Simulation summary

Q: What does r2SCAN+rVV10 give for the reaction SiPh(OMe)3 → SiPh(OMe)2* + OMe* (SiPh(OMe)3 = trimethoxy(phenyl)silane) on amorphous Al₂O₃ surface bearing 7.2 OH groups per nm² (slab cell with a surface area of 2.22 nm²) (remark: one patch of a glass that a learned potential made; the slab has a lower form)?
A: The Bader charge of the reacting Al atom at the transition state is 2.59 e and the Bader charge of the reacting Si atom at the transition state is 3.24 e.